| Compound | System | Method | Remark | ¹⁷O NMR quadrupolar coupling parameter C_Q [MHz] | η_Q |
|---|---|---|---|---|---|
| amorphous InGaZnO4 (cooled at 3 K/ps) | O atom (bonded to 1 In, 2 Ga and 1 Zn; 2.78 Å from the defect) at an O vacancy holding one H (charge -1; as H on metal; the missing O was bonded to 2 Ga and 1 Zn; nearest metals Ga at 1.6 Å, Zn at 1.7 Å, Ga at 2.1 Å, Ga at 3.1 Å and Zn at 3.5 Å) | r²SCAN | such values missed their lab check; a learned potential made the glass; it may ionize in a larger cell; metals trap two of the electrons, and in HSE06 such forms are almost never as stable as charge +1 | 2.65 | 0.16 |